Simulation summary

formula	case	method	remark	Arrhenius parameter Ea for the rate constant from the adsorbed state at 250 °C [eV]	lg(k/s⁻¹) for the reaction starting from the adsorbed state, 250 °C	log10 of the reaction probability per surface collision at 250 °C
amorphous HfO2 surface with an OH density of 6.7 nm⁻²	reaction O-H* + HfCl4 → O-HfCl3* + HCl at a full inhibitor layer of FC6H4NH2 (bound by FC6H4NH2 + OH* → C6H5NF* + H2O; 3.3 per nm²), 1.19 nm² supercell, gas pressure 10 Pa	transition-state theory on HSE06-D3(BJ)//r²SCAN+rVV10	not checked against measurements; from a constrained structure, not a true saddle; one patch of a glass that a learned potential made; the top may be a constrained point on the way into the layer; with estimated vibrations	0.30	10.9	-0.6